Cu<sub>2</sub>ZnPbS<sub>4</sub> (I-42m, #121) by PET-OMAD-S (machine-learned potential) → compression modulus 69 GPa